Calculated properties

formula; symmetry; system; functional; ionization energy [eV]
hexagonal potassium hexafluoromanganate(IV); -; (112̄0) surface, top layer 2 F, then K₂MnF₂, from the bulk band edges; r2SCAN+U; 9.03
KH₂PO₂ (potassium hypophosphite); C2/c; (001) surface, top layer H, then O, from the bulk band edges; HSE06; 6.92